Calculated properties

Q: What does rSCAN give for TiMnO3 in R3c?
A: The calculated Eg is 1.93 eV.